Computed values

Crystal; Space group; Functional; Result
Ca3YCu3O6Cl2; I4mm; r2SCAN+rVV10; "largest atomic moment 0.29 μB; magnetisation 0.00 T; size of the spin polarisation at Fermi level 0.00 %; lead of parallel spins over the best other order -16 meV per magnetic atom"
La₄Pt₆O₁₉; Pn3̄; r2SCAN meta-GGA; "largest atomic moment 0.13 μB; magnetisation 0.06 T; size of the spin polarisation at Fermi level 98 %"